on Mo(111), the step Mo(cyclo-CCHCHCHCH)(CO)2(NO)(a) → Mo(CO)2(NO)(a) + cyclo-CCHCHCHCH(a) / optB88-vdW//rev-vdW-DF2 (remark: the same calculation in rev-vdW-DF2 missed its lab check; the barrier may be far too high, as the path may not begin at the reactant's lowest pose; no saddle was found on the path) / energy barrier of the proposed pathway from the adsorbed reactant 0.42 eV
SiH2* → SiH* + H* on the Si-terminated (10-11) surface of hexagonal MoSi2 / r2SCAN+rVV10//rev-vdW-DF2 (remark: the same calculation in rev-vdW-DF2 missed its lab check; no saddle was found on the path) / energy barrier of the proposed pathway from the adsorbed reactant 0.01 eV